Task: estimate the DFT-PBE result for TlMnCrF6 (thallium manganese chromium fluoride) [F-43m].
Answer: computed energy gap 1.63 eV